We ran DFT (r2SCAN) on an O atom (bonded to 2 Ga and 2 Zn; 3.78 Å from the defect) at interstitial H (charge +1; as a hydroxyl; nearest metals Ga at 2.4 Å, Ga at 2.6 Å, Zn at 2.7 Å, Zn at 2.9 Å and In at 3.2 Å) in amorphous InGaZnO₄ with a low mass density of 4.75 g cm⁻³ (remark: not checked against measurements; a learned potential made the glass; without the cell's charged background, about 0.2 eV higher per unit of positive charge; with the core hole its sign may differ) and found that its O 1s XPS binding energy shift (initial-state approximation) referenced to the mean of all O sites in the defect-free film is 0.69 eV and its initial-state O 1s core-level binding energy shift relative to the same atom in the defect-free structure is 0.04 eV.